Calculated properties

We ran DFT-r2SCAN on the (0001) surface of SrIn3 (P63/mmc) (ending in SrIn3 over SrIn3) and found that its work function is 3.26 eV.